r2SCAN meta-GGA predicts that Pt4Ag2Se7S in C2 (close pair) has a shortest S···S pair distance d_min of 3.191 Å.

r2SCAN meta-GGA gives Cs3Cd3SCl5Br3 in Cm (far pair) a shortest S···S pair distance d_min of 5.299 Å.

HSE06 hybrid DFT gives Ba3Mn3Zn3Se8S in P1 (middle pair) (remark: not the ground state) a shortest S···S pair distance d_min of 4.287 Å.

HSE06 hybrid DFT predicts that triclinic Ge₂Na₂O₆SZr in No. 2 (middle pair) has a shortest S···S pair distance d_min of 3.445 Å.